{"formula": "Hf2Ti3VN6", "sg": "P-3m1", "xc": "BEEF-vdW", "density of states within about 0.4 eV of the Fermi level [states/eV per atom]": 0.537}
{"formula": "trigonal HfNb2Au9", "sg": "No. 164", "case": "on the lattice of Nb2VAu9", "xc": "MACE-MPA-0 (machine-learned potential)", "remark": "without LO-TO splitting", "highest zone-center phonon [cm-1]": 139}
{"formula": "tetragonal HfRu2B2", "sg": "No. 139", "xc": "PET-MAD-S 1.6 (machine-learned potential)", "lowest optical phonon at the zone centre (negative if imaginary) [cm⁻¹]": 105.5}
{"formula": "MgNi2Al", "sg": "P4/mmm", "xc": "MACE-MPA-0 (machine-learned potential)", "lowest optical phonon at the zone centre (negative if imaginary) [cm⁻¹]": 142.8}
{"formula": "monoclinic BiSb3S4Te2", "sg": "No. 8", "case": "-1% uniaxial strain along [010]", "xc": "HSE06+D3(BJ)", "calculated smallest direct gap [eV]": 0.942}
{"formula": "Sn2Si3Ge3", "sg": "Pm", "xc": "BEEF-vdW", "lowest optical phonon at the zone centre (negative if imaginary) [cm⁻¹]": 42.65}
{"formula": "TaNbW8Mo2", "sg": "Cm", "xc": "DFT (LDA)", "remark": "doubtful: it includes the strain energy of another functional's geometry", "energy of mixing from NbW4Mo and TaW4Mo in the Amm2 structure [meV/atom]": 0.132}
{"formula": "trigonal Mg2EuAs2", "sg": "No. 164", "case": "-0.5% biaxial strain in the (0001) plane", "xc": "DFT-r2SCAN", "volume [Å³/atom]": 24.1}
{"formula": "trigonal Ba3Sc3Ge2SbO14", "sg": "No. 150", "xc": "DFT-PBEsol", "electron effective mass [m_e]": 0.68}
{"formula": "tetragonal Mg2CoAg", "sg": "No. 123", "xc": "DFT-PBEsol", "elastic Debye temperature [K]": 338.8}
{"formula": "orthorhombic Cu4TiTe2S2", "sg": "No. 42", "xc": "r²SCAN+SOC", "electron effective mass [m_e]": 0.64}
{"formula": "B11 TiAg", "sg": "No. 129", "case": "+1.6% uniaxial strain along [110]", "xc": "BEEF-vdW", "density of states within about 0.2 eV of the Fermi level [states/eV per atom]": 0.537, "mean Fermi velocity [10⁵ m/s]": 3.513, "energy relative to the unstrained cell [meV/atom]": 0.519, "uniaxial stress, positive in tension [GPa]": 0.868}
{"formula": "NaHg2AlS4", "sg": "I-42m", "xc": "DFT-PBEsol", "electron effective mass [m_e]": 0.15}
{"formula": "trigonal BaSr2Sb2", "sg": "No. 164", "xc": "vdW-DF3-opt1", "electron effective mass [m_e]": 0.41}
{"formula": "rhombohedral Hf2B", "sg": "No. 160", "xc": "DFT-HSE06", "density of states within about 0.2 eV of the Fermi level [states/eV per atom]": 0.437}
{"formula": "tetragonal Sc2MnAgC", "sg": "No. 123", "case": "+1% uniaxial strain along [001]", "xc": "DFT-r2SCAN", "magnetic moment [μB/atom]": 0.00}
{"formula": "CaPtZn2", "sg": "P4/mmm", "xc": "DFT-PBEsol", "formation energy [eV/atom]": -0.32}
{"formula": "trigonal In2ZrF6", "sg": "No. 164", "xc": "DFT (LDA)", "remark": "without LO-TO splitting", "highest zone-center phonon [cm-1]": 576}
{"formula": "orthorhombic Sr2Pd3", "sg": "No. 71", "xc": "MACE-MPA-0 (machine-learned potential)", "bulk modulus [GPa]": 54}
{"formula": "monoclinic HfTa3Pd2Si4", "sg": "No. 8", "xc": "DFT-PBEsol", "formation energy [eV/atom]": -0.72}
{"formula": "hexagonal BaLiSn", "sg": "No. 194", "xc": "DFT-r2SCAN", "remark": "doubtful: it relaxed to a cell whose proportions differ from the given one's by over 8%", "density of states within about 0.2 eV of the Fermi level [states/eV per atom]": 1.473, "shear modulus (Hill average) [GPa]": 7.97, "Young's modulus (Hill average) [GPa]": 21.53, "elastic constant C11 [GPa]": 43.57, "elastic constant C12 [GPa]": 18.09, "elastic constant C13 [GPa]": 22.62}
{"formula": "orthorhombic Hf3NbCN3", "sg": "No. 47", "xc": "DFT-HSE06", "calculated band gap [eV]": 0.00}
{"formula": "tetragonal Ti2WIn", "sg": "No. 123", "case": "+3% uniaxial strain along [110], other dimensions held", "xc": "PET-OMat-S (machine-learned potential)", "lowest optical phonon at the zone centre (negative if imaginary) [cm⁻¹]": 105.7}
{"formula": "monoclinic Zn2TeSe", "sg": "No. 8", "xc": "DFT-r2SCAN", "longitudinal speed of sound in a polycrystal [km/s]": 2.673, "transverse speed of sound in a polycrystal [km/s]": 1.212, "elastic Debye temperature [K]": 130.5}